First-principles data

Crystal, Space group, Method, Result
BiMoN3, No. 40, vdW-DF3-opt2, hole effective mass (harmonic mean over directions) 0.461 mₑ
LaAlSe3, No. 221, SevenNet-l3i5 (machine-learned potential), cell volume per atom 24.0 Å3/atom